First-principles data

A nitrogen atom occupying an oxygen lattice site (NO) in Bi2BaB4O10 (space group P21/c) (Wyckoff site 4e at 0.13, 0.66, 0.4, growth conditions giving the lowest defect formation energy) was studied in r2SCAN with HSE06 band edges (remark: further charges may be stable), where its defect formation energy at mid-gap equals 2.92 eV.
A sulfur vacancy (VS) in SnAu2BaS4 (space group C2221) (8c site (0.21, 0.49, 0.32), most favorable growth conditions for this defect) was studied in r2SCAN+rVV10 with HSE06 band edges (remark: further charges may be stable), where its defect formation energy at mid-gap equals 1.36 eV.
A zirconium antisite on the strontium site (ZrSr) in ZrSr2O4 (space group Pbam) (under the most favorable growth conditions for the defect) was studied in r2SCAN with HSE06 band edges (remark: further charges may be stable), where its defect formation energy at mid-gap equals -1.92 eV.
Within r2SCAN with HSE06 band edges, a zinc antisite on the zirconium site (ZnZr) in wurtsalt ZrZnN2 (Δμ from equilibrium with the host's decomposition products) (remark: further charges may be stable) is found to have a defect formation energy at mid-gap of 1.36 eV.